Simulation summary

* Sc3Fe7Co2 (space group R-3m): r2SCAN E_form -0.14 eV per atom